Computed values

Ba$_{4}$Au$_{5}$Ge$_{3}$ [Cm, #8], neutral antisite Au on the Ge sublattice (next to 2 Au and 1 Ge), 36-atom host supercell, chemical potentials taken from the elemental phases; DFT (r2SCAN); energy of formation 0.1 eV
AgCu3Al2 [P3m1], (11-20) surface, 8.2 Å film; EAM (force field); γ$_{surf}$ 1.4 J/m²
SrNiSi$_{2}$ [R3m, #160], (11$\bar{2}$0) facet, film 7.8 angstroms in thickness; HSE03 (remark: doubtful: it includes the strain energy of another functional's geometry); γ$_{surf}$ 0.9 J/m²
FeCo$_{2}$Ni$_{2}$ [I4mm, #107]; DFT (r2SCAN); density of states N(E) averaged over approximately E$_{F}$ ± 0.4 eV 0.850 states/eV per atom; spin polarization near the Fermi level -66.55 %; max. atomic spin moment m$_{s}$ 2.921 μ_B
Mg$_{3}$HfZr$_{12}$ [P4/mmm, #123], neutral interstitial Hf, 32-atom host supercell, chemical potentials taken from the elemental phases; DFT (PBEsol); energy of formation 4.1 eV
Ag$_{4}$Cu$_{5}$ [Cm, #8], Co at the Cu position (site 2 of 5), 1 out of 20; DFT (PBEsol); energy of substitution 0.9 eV
Na$_{2}$SiTeO$_{6}$ [R3, #146], neutral antisite Si on the Te sublattice, calculated in a cell of 40 atoms; DFT (r2SCAN); net spin magnetization integrated over the cell 2 μ_B; max. atomic spin moment m$_{s}$ 0.481 μ_B
CuGa$_{5}$O$_{8}$ [F$\bar{4}$3m, #216], neutral Ga-site vacancy (6-fold site), 28-atom host supercell, chemical potentials taken from the elemental phases; DFT (PBEsol); energy of formation 4.3 eV
WRhPt [Imm2, #44], (010) facet, film 9.7 angstroms in thickness; HSE12s (remark: doubtful: it includes the strain energy of another functional's geometry); γ$_{surf}$ 3.5 J/m²
Cs$_{3}$Ag$_{3}$AsP [R3m, #160]; DFT (PBEsol); V/N 31 A^3/atom
V$_{2}$MoAu [P4/mmm, #123]; DFT (PBEsol); K$_{0}$ 214 GPa
BaIn$_{3}$Bi [I4mm, #107]; DFT (PBEsol); density of states N(E) averaged over approximately E$_{F}$ ± 0.2 eV 0.449 states/eV per atom; single-crystal elastic constant C11 32.57 GPa; single-crystal elastic constant C12 42.54 GPa; single-crystal elastic constant C13 31.96 GPa; single-crystal elastic constant C33 50.47 GPa; single-crystal elastic constant C44 -1.72 GPa
Ir$_{7}$Zn [Fm$\bar{3}$m, #225], neutral antisite Ir on the Zn sublattice, 32-atom simulation cell, Ir-rich chemical potentials; DFT (r2SCAN) (remark: doubtful); energy of formation 0.2 eV
Ti$_{2}$VSi$_{2}$Ge [Cmmm, #65], (100) facet, film 10.6 angstroms in thickness; DFT (r2SCAN); density of states N(E) averaged over approximately E$_{F}$ ± 0.2 eV 0.589 states/eV per atom
Y$_{4}$IrTe$_{3}$ [Cmmm, #65], Lu at the Y position (next to 2 Ir and 4 Te), 1 out of 16; DFT (r2SCAN); energy of substitution 0.3 eV
U4ReOsAl6 [P-3m1], (10-10) surface, 9.0 Å film; DFT (r2SCAN); density of states N(E) averaged over approximately E$_{F}$ ± 0.2 eV 0.978 states/eV per atom; spin polarization near the Fermi level 4.54 %; max. atomic spin moment m$_{s}$ 1.784 μ_B
Sr$_{5}$O$_{4}$ [I4/m, #87], W at the Sr position (5-fold site), 1 out of 20; PBEsol+SOC (remark: doubtful: the moment doesn't fit the electron count, so bands are partly filled on this k-mesh); net spin magnetization integrated over the cell 3.171 μ_B; max. atomic spin moment m$_{s}$ 1.697 μ_B; largest magnitude of the atomic orbital moment μ$_{L}$ 0.049 μ_B
CuIn$_{2}$AsTe$_{2}$ [I$\bar{4}$m2, #119], neutral antisite Te on the As sublattice, 30-atom host supercell, chemical potentials taken from the elemental phases; DFT (PBEsol); energy of formation 0.4 eV
MgYPt$_{4}$Al$_{2}$ [R$\bar{3}$m, #166], (11$\bar{2}$0) facet, film 8.6 angstroms in thickness; hybrid DFT (HSE06); density of states N(E) averaged over approximately E$_{F}$ ± 0.2 eV 0.336 states/eV per atom
NiCuAl [Cmcm, #63], (010) facet, film 5.9 angstroms in thickness; HSEsol; vacuum work function 4.6 eV
Au$_{5}$Ag [P$\bar{6}$m2, #187], Ga at the Au position (site 3 of 3), 20% Ga-doped; hybrid DFT (HSE06); density of states N(E) averaged over approximately E$_{F}$ ± 0.4 eV 0.231 states/eV per atom
LaSeO$_{3}$F [P$\bar{1}$, #2]; SevenNet-0 (machine-learned potential); lowest optical phonon frequency at Γ (imaginary shown as negative) 41.37 cm^-1
BaCdOSe [P6$_{3}$mc, #186], neutral O-site vacancy, calculated in a cell of 32 atoms; mBJ; theoretical largest spacing between adjacent energy levels near the Fermi level 1.565 eV; theoretical energy of the lowest unoccupied state relative to the highest occupied state 1.565 eV
Ag$_{6}$InGa$_{8}$ [R$\bar{3}$, #148], neutral antisite Ga on the Ag sublattice, 30-atom host supercell, chemical potentials taken from the elemental phases; PET-MAD-S 1.6 (machine-learned potential); energy of formation 0.3 eV
WCr3 [Fm-3m]; hybrid DFT (HSE06) (remark: doubtful); avg. Fermi velocity v$_{F}$ 3.272 10⁵ m/s
Mn$_{3}$FeAl$_{4}$ [P4/mmm, #123], neutral antisite Al on the Mn sublattice (next to 8 Al and 6 Mn), calculated in a cell of 32 atoms; vdW-DF-cx; density of states N(E) averaged over approximately E$_{F}$ ± 0.4 eV 0.868 states/eV per atom; spin polarization near the Fermi level -42.95 %; net spin magnetization integrated over the cell 21.52 μ_B; max. atomic spin moment m$_{s}$ 2.026 μ_B
V$_{2}$IrCoGe$_{2}$ [Pm, #6], Pd at the Ir position (site 3 of 4), 1 out of 8; DFT-LDA; theoretical largest spacing between adjacent energy levels near the Fermi level 0.380 eV; theoretical energy of the lowest unoccupied state relative to the highest occupied state 0.000 eV
Ca$_{2}$Cu$_{2}$Sn [C2/c, #15], (010) facet, film 8.4 angstroms in thickness; DFT (PBEsol); density of states N(E) averaged over approximately E$_{F}$ ± 0.4 eV 0.449 states/eV per atom
A15 Cr$_{3}$Si, Ag at the Si position, 1 out of 8; rVV10; density of states N(E) averaged over approximately E$_{F}$ ± 0.4 eV 0.708 states/eV per atom
MgIn$_{2}$Se$_{4}$ [I$\bar{4}$, #82], Hg at the In position (site 1 of 2), 1 out of 10; hybrid DFT (HSE06); theoretical largest spacing between adjacent energy levels near the Fermi level 1.905 eV; theoretical energy of the lowest unoccupied state relative to the highest occupied state 0.000 eV; net spin magnetization integrated over the cell 1 μ_B; max. atomic spin moment m$_{s}$ 0.127 μ_B
Ta$_{2}$MoO$_{6}$ [P4$_{2}$/mnm, #136], (001) facet, film 17.0 angstroms in thickness; DFT (PBEsol); γ$_{surf}$ 2.3 J/m²
Fe4CoNi3B4 [Amm2], neutral Ni-on-Fe antisite (next to 4 B, 1 Co, 3 Fe and 7 Ni), 36-atom cell; DFT (r2SCAN); mean outward NN displacement Δr around the defect -0.008 Å; maximum change in position of a host atom 0.039 Å